First-principles data

With HSE06, we obtain for monoclinic Mg7Si8O22(O2) in #12 a calculated minimum direct band gap of 5.68 eV.
Calculations on a (010)-oriented surface of orthorhombic Rb2SnAs2 in #72 with r2SCAN (remark: on (010), C nearest to As, O to As and Rb) yield a r²SCAN co-adsorption energy of adjacent CO2 fragments of 1.30 eV.
Calculations on the (301) surface of La2Rh2Cd in P4/mbm with LDA yield a work function Φ of 3.34 eV.
Calculations on a (131)-oriented surface of orthorhombic ZrGaGe in #63 (slab: large) with RPBE yield a RPBE adsorption energy of O of -1.14 eV.
Calculations on the (110) surface of NaGe2N3 in Cmc21 with r2SCAN yield a surface energy σ of 1.26 J/m2.
With RPBE, we obtain for a (111)-oriented surface of CrB-type manganese monoboride a RPBE adsorption energy of H of -0.35 eV, a ΔE_OH* (RPBE) of -0.20 eV and an E_ads(H) − E_ads(OH) (RPBE) of -0.14 eV.
With r2SCAN, we obtain for the (210) surface of BiCu8Mg4Ge4Te15 in Cm a surface energy σ of 0.36 J/m2.
With r2SCAN, we obtain for LiCd2InSe4 in Cm (remark: no self-trapped carrier was found) a stabilisation energy of the self-trapped hole relative to the delocalised hole of 0.00 eV.
Calculations on orthorhombic SrMg4Pd in #51 with r2SCAN yield a rigidity modulus of 18 GPa and an E of 47 GPa.
Calculations on a neutral Cu vacancy in SrCu2GeS4 in P3221 (Cu-rich) with r2SCAN yield a defect formation energy of 0.50 eV.
Calculations on cubic Ca6BiO8 in #225 with r2SCAN (remark: the magnetic order is undecided) yield a net spin moment of 0.03 Bohr magnetons per atom.
Calculations on Ta2W3Mo4 in P-3m1 with r2SCAN yield a cell volume per atom of 16.2 Å3/atom.
With r²SCAN+U, we obtain for triclinic Ba3Ti3O8 in #2 a bulk modulus K of 135 GPa.
With r2SCAN, we obtain for the neutral O vacancy in brown phase BaNd2CuO5 (remark: 4f moments left out) a vacancy-induced change in total magnetic moment of -3.15 μB.
Calculations on hexagonal triiron aluminide (Fe3Al) in #194 with r2SCAN yield a D_calc of 6.59 g/cm3, a decomposition energy (negative if stable) of 50 meV atom⁻¹, a cohesive energy of the solid of 4.53 eV per atom and a density of states at the Fermi level of 0.46 per eV per atom. Experimentally, Fe3Al (Fm-3m) has a density of 6.7 g/cm³.
Calculations on a (201)-oriented surface of monoclinic Hf5ZrN6 in #12 with r2SCAN yield a work function Φ of 2.42 eV.